[HSE03] cubic Sc4PSe3 in Pm-3m, #221, (111) biaxial strain, ε = +1% (remark: doubtful): average DOS within approximately ±0.2 eV of the Fermi level = 0.497 states/eV per atom
[WC] rhombohedral Zr2CO in R3m, #160: average DOS within approximately ±0.2 eV of the Fermi level = 0.161 states/eV per atom, Fermi velocity averaged over the Fermi surface = 4.033 10⁵ m/s
[HSE12s] FeB-type hafnium monosilicide, +1.12% shear deformation between [010] and [100]: average DOS within approximately ±0.2 eV of the Fermi level = 0.178 states/eV per atom, energy relative to the unstrained structure = 1.068 meV atom⁻¹, shear component of the stress tensor = 1.793 GPa
[optPBE-vdW] monoclinic RhPt5 in C2/m, #12: average DOS within approximately ±0.2 eV of the Fermi level = 1.984 states/eV per atom
[rSCAN] trigonal beryllium antimonide in P-3m1, #164: average DOS within approximately ±0.2 eV of the Fermi level = 0.186 states/eV per atom
[HISS] HfTiZnCu in P4mm: average DOS within approximately ±0.2 eV of the Fermi level = 0.239 states/eV per atom, Fermi velocity averaged over the Fermi surface = 6.539 10⁵ m/s
[DFT (PBEsol)] tetragonal Sr2GaAl7 in P-4m2, #115: average DOS within approximately ±0.2 eV of the Fermi level = 0.236 states/eV per atom
[HSE06 hybrid DFT] Ru2CoAl3 in P4/mmm: average DOS within approximately ±0.2 eV of the Fermi level = 0.352 states/eV per atom, Hill shear modulus = 132.7 GPa, VRH Young's modulus = 329.8 GPa, elastic stiffness coefficient c11 = 387.2 GPa, elastic stiffness coefficient c12 = 115.5 GPa, elastic stiffness coefficient c13 = 131.9 GPa
[rVV10] rhombohedral SnCd3Se2Te2 in R3m, #160: average DOS within approximately ±0.2 eV of the Fermi level = 0.193 states/eV per atom
[DFT (PBEsol)] hexagonal Ti5Nb in P-62m, #189: average DOS within approximately ±0.2 eV of the Fermi level = 1.500 states/eV per atom
[HSE06 hybrid DFT] tetragonal Ti2PtIrCu2Al2 in P-4m2, #115 (remark: doubtful: the average over energy may be far from the value at the Fermi level itself, and can even change the other way): average DOS within approximately ±0.2 eV of the Fermi level = 0.503 states/eV per atom
[DFT (PBEsol)] rhombohedral AlZn3 in R-3m, #166, +3% biaxial strain in (0001), no Poisson relaxation: average DOS within approximately ±0.2 eV of the Fermi level = 0.293 states/eV per atom, Fermi velocity averaged over the Fermi surface = 13.91 10⁵ m/s, average in-plane normal stress (+ tensile, − compressive) = 4.728 GPa
[DFT (PBEsol)] YAuAgIn in F-43m: average DOS within approximately ±0.2 eV of the Fermi level = 0.364 states/eV per atom, Fermi velocity averaged over the Fermi surface = 7.479 10⁵ m/s, Hill shear modulus = 27.83 GPa, VRH Young's modulus = 76.33 GPa, elastic stiffness coefficient c11 = 116.7 GPa, elastic stiffness coefficient c12 = 90.14 GPa
[rMS-RPBEl] Mg6AgSn in P4/mmm, on the lattice of Mg6InSn: average DOS within approximately ±0.2 eV of the Fermi level = 0.376 states/eV per atom
[AM05] monoclinic Ca2HfZrP4 in P2/m, #10: average DOS within approximately ±0.2 eV of the Fermi level = 0.145 states/eV per atom
[r2SCAN meta-GGA] tetragonal W5Cr in P4/mmm, #123: average DOS within approximately ±0.2 eV of the Fermi level = 0.469 states/eV per atom
[optB86b-vdW] ZrZn2 in P63/mmc: average DOS within approximately ±0.2 eV of the Fermi level = 0.338 states/eV per atom
[DFT-LDA] hexagonal Hf4AsSnN2 in P-6m2, #187, in the unit cell of Hf4AuSnN2: average DOS within approximately ±0.2 eV of the Fermi level = 0.404 states/eV per atom
[BEEF-vdW] orthorhombic Ni3S in Cmcm, #63: average DOS within approximately ±0.2 eV of the Fermi level = 1.013 states/eV per atom
[revTPSS] monoclinic TaNbMo2 in Pm, #6: average DOS within approximately ±0.2 eV of the Fermi level = 0.661 states/eV per atom, Fermi velocity averaged over the Fermi surface = 6.036 10⁵ m/s
[DFT (PBEsol)] cubic CoCu4In in F-43m, #216 (remark: not the ground state): average DOS within approximately ±0.2 eV of the Fermi level = 0.772 states/eV per atom, near-E_F spin polarization = -49.80 %, Hill shear modulus = 49.91 GPa, VRH Young's modulus = 134.5 GPa, elastic stiffness coefficient c11 = 197.1 GPa, elastic stiffness coefficient c12 = 121.6 GPa
[HSE12s] cubic Ca2AgIn in Fm-3m, #225: average DOS within approximately ±0.2 eV of the Fermi level = 0.535 states/eV per atom, Fermi velocity averaged over the Fermi surface = 7.698 10⁵ m/s, Hill shear modulus = 18.49 GPa, VRH Young's modulus = 47.20 GPa, elastic stiffness coefficient c11 = 45.87 GPa, elastic stiffness coefficient c12 = 29.81 GPa
[HSE06 hybrid DFT] monoclinic Sn2HfTe6 in C2/m, #12, in the unit cell of Sn2TiTe6: average DOS within approximately ±0.2 eV of the Fermi level = 0.561 states/eV per atom
[rev-vdW-DF2] tetragonal Hf4CN2 in I4/mmm, #139: average DOS within approximately ±0.2 eV of the Fermi level = 0.456 states/eV per atom
[r2SCAN meta-GGA] tetragonal TiZn2Sn in P4/mmm, #123: average DOS within approximately ±0.2 eV of the Fermi level = 0.299 states/eV per atom, Fermi velocity averaged over the Fermi surface = 6.387 10⁵ m/s, free-carrier plasma energy averaged over all directions = 4.817 eV, Drude plasma frequency for light polarized in the basal plane = 4.878 eV, c-axis Drude plasma frequency = 4.693 eV, ⟨ρλ⟩ (orientational average) = 16.05 10⁻¹⁶ Ω m²
[HSE06 hybrid DFT] cubic Cu7Si in Fm-3m, #225, -1% uniaxial deformation along [110]: average DOS within approximately ±0.2 eV of the Fermi level = 0.225 states/eV per atom, energy relative to the unstrained structure = 0.639 meV atom⁻¹, uniaxial stress σ (positive in tension) = -1.666 GPa
[AM05] cubic CaYZn4 in F-43m, #216: average DOS within approximately ±0.2 eV of the Fermi level = 0.433 states/eV per atom
[r2SCAN+SOC] trigonal Cu2ZrP2 in P-3m1, #164: average DOS within approximately ±0.2 eV of the Fermi level = 0.123 states/eV per atom
[r2SCAN meta-GGA] stannite-type copper manganese tin selenide, +2% biaxial strain in (001), no Poisson relaxation: average DOS within approximately ±0.2 eV of the Fermi level = 0.047 states/eV per atom, near-E_F spin polarization = 65.36 %, largest atomic spin magnetic moment = 4.453 Bohr magnetons, energy relative to the unstrained structure = 7.453 meV atom⁻¹, average in-plane normal stress (+ tensile, − compressive) = 2.414 GPa
[DFT (PBEsol)] orthorhombic Nb3B4 in Immm, #71, (100) biaxial strain, ε = -0.8%: average DOS within approximately ±0.2 eV of the Fermi level = 0.286 states/eV per atom, energy relative to the unstrained structure = 2.629 meV atom⁻¹, average in-plane normal stress (+ tensile, − compressive) = -5.263 GPa
[HSE06 hybrid DFT] orthorhombic W2Co3Al in Cmmm, #65, (001) biaxial strain, ε = -2.4%: average DOS within approximately ±0.2 eV of the Fermi level = 0.365 states/eV per atom, energy relative to the unstrained structure = 23.25 meV atom⁻¹, average in-plane normal stress (+ tensile, − compressive) = -13.08 GPa
[vdW-DF3-opt2] rhombohedral BaNiGa2 in R-3m, #166, in the unit cell of BaIrGa2: average DOS within approximately ±0.2 eV of the Fermi level = 0.814 states/eV per atom, Fermi velocity averaged over the Fermi surface = 4.078 10⁵ m/s